Computed values

Crystal	Space group	System	Method	Remark	Result
gas-phase abstraction WH2Cp2 + CH3 → WHCp2 + CH4	-	-	ωB97X-D3(BJ)	-	doublet TS entropy relative to isolated reactants (T = 298 K, p = 1 bar) -115.3 J/(mol K); ZPE contribution to ΔH‡ relative to the separated reactants on the doublet surface 3.0 kJ mol⁻¹
pristine cobalt (0001) substrate	-	surface Co atom (bonded to 9 Co, and to O of the adsorbate; 0.2 Å above the adsorbate-free surface's top heavy atom) beside intact adsorbed EtOH, at a coverage of 1.19/nm²	r2SCAN on r2SCAN+rVV10 geometries	-	net Bader charge of the cobalt atom in the ground state 0.17 e; QTAIM charge of Co in the presence of the core hole, including the hole's charge 0.05 e; ground-state local spin moment of Co 1.88 Bohr magnetons; spin moment on the cobalt atom in the core-hole final state 0.58 Bohr magnetons
pristine ruthenium (0001) substrate	-	N atom (bonded to H, and to 3 Ru of the surface) of intact adsorbed NH, at a coverage of 0.99/nm²	RPBE ΔSCF on r2SCAN+rVV10 geometries	not checked against measurements	XPS chemical shift of N 1s vs. N bonded to 3 H in NH3(g) (adsorbate-free surface work function added) -2.93 eV
Pt_5/MgO(100) (clean surface)	-	without surface reaction	r2SCAN+rVV10	this method missed its lab check; the program warned about an electronic state; the flat form may be barely stable, or a saddle	energy of the heaped or upright form less the flat-lying form -2.37 eV
the aqueous cleavage of the Si-Si bond of SiH-Si at a corner of a ten-atom cage cut from silicon and capped with H, as on a (111) face (a cluster model of silicon) by OH⁻	-	3 further explicit waters, etchant at 1 mol/L, direct path with no adduct	PBE0-D3(BJ)/SMD//B3LYP-D4	this method missed its lab check	Gibbs free energy of the reactant complex relative to the separated reactants at 25 °C 29.2 kJ mol⁻¹; Gibbs free energy of TS1 (Si–O formation, Si–Si cleavage and H transfer) relative to the separated reactants at 25 °C 69.2 kJ mol⁻¹; ΔG(INT) relative to isolated reactants (bond cleaved, new group on central atom, T = 25 °C) 32.1 kJ mol⁻¹; Gibbs free energy change from the isolated reactants to the second transition state (hydrogen transfer) at 25 °C 58.7 kJ mol⁻¹; relative free energy of the product complex (PC) at 25 °C, with the sum of the isolated reactants set to zero -27.0 kJ mol⁻¹
slab model of the antipolar orthorhombic Pbca Hf0.5Zr0.5O2 (001) surface (free-standing, 6 cation layers)	-	indexing basis (a, b, c) = (10.0, 5.2, 5.1) Å, interleaved Hf and Zr planes, ε∥ = -3% (biaxial), both faces bare	r2SCAN+rVV10	not checked against measurements	ECN of cation layer 1 from each surface, averaged over the two sides 5.1; ECN of cation layer 2 from each surface, averaged over the two sides 6.7; ECN of cation layer 3 from each surface, averaged over the two sides 6.8
WSi2(s) formation via WF6(g) + 7/6 Si3H8(g) → WSi2(s) + 3/2 SiF4(g) + 14/3 H2(g)	-	-	optB88-vdW//rev-vdW-DF2	this method missed its lab check, putting depositions too far uphill	ΔE_elec of reaction -5.96 eV; ΔG_rxn (200 °C, each gas at 1 bar) -7.91 eV; ΔG_rxn (300 °C, each gas at 1 bar) -8.27 eV; ΔG_rxn (400 °C, each gas at 1 bar) -8.65 eV
Si-terminated tetragonal MoSi2(112) with one Mo atom 1.1 Å below the surface replaced by Ga	-	structural relaxation displaces gallium from the site	rev-vdW-DF2	this method missed its lab check on pure metals	reaction energy of Ga-for-Mo substitution by GaH3 gas, with 3/2 H2(g) and solid Mo as by-products 1.08 eV; solute segregation energy (zero at the corresponding site 5.0 Å deep, negative where this site is more stable) -1.08 eV
Si(100)-(2×1), with one H on each dimer atom	-	3-hexyne adsorbed, 1.18 nm² cell, gas at 10 Pa	transition-state theory on rev-vdW-DF2//r2SCAN+rVV10	not checked against measurements	log10 of the equilibrium site occupancy (fraction of sites) by the intact molecule at 250 °C, neglecting reactions -9.3
IGZO	P2/m	Re at the Ga position (ReGa), ordered cation arrangement, most stable geometry at each charge q	DFT-HSE06	the supercell may bias an open shell's anisotropy; not checked against measurements	formation energy change ΔE_form at the VBM for defect charge +2 and a -1.5% hydrostatic change in cell volume 179 meV; formation energy change ΔE_form at the VBM for defect charge +2 and a +1.5% hydrostatic change in cell volume -171 meV; strain-induced shift in formation energy under -2% in-plane biaxial strain on (001), q = +2, EF = E_VBM -125 meV; strain-induced shift in formation energy under +2% in-plane biaxial strain on (001), q = +2, EF = E_VBM 115 meV; ΔE^f (q = +2, EF = Ev, σ ∥ [100], ε = -1%) -2 meV; ΔE^f (q = +2, EF = Ev, σ ∥ [100], ε = +1%) -1 meV
a-SiO2 with an OH site density of 4.1 sites/nm²	-	reaction O-H* + Ir(acac)3 → O-Ir(acac)2* + Hacac (Ir(acac)3 = tris(acetylacetonato)iridium) at a full inhibitor layer of (dimethylamino)trimethylsilane (bound by SiMe3(NMe2) + H* → SiC3H9* + C2H7N; 2.8 per nm²), less one molecule per cell,, supercell area 1.45 nm², p_gas = 10 Pa	transition-state theory on r2SCAN+rVV10	not checked against measurements; one patch of a glass that a learned potential made; the slab has a lower form; with estimated vibrations	Ea for desorption of the gaseous product (Arrhenius, 250 °C) 0.95 eV; lg(A/s⁻¹), desorption of the gaseous product, T = 250 °C 17.8; log10[k_des(product) (s⁻¹)] at 250 °C 8.6
C2H2_ad → 2 CH_ad on Al/Ir-terminated IrAl(110)	-	-	optB88-vdW//rev-vdW-DF2	the same calculation in rev-vdW-DF2 missed its lab check	forward barrier Ea,fwd, referenced to the adsorbed reactant 1.98 eV; apparent activation energy relative to the gas-phase reactant -0.61 eV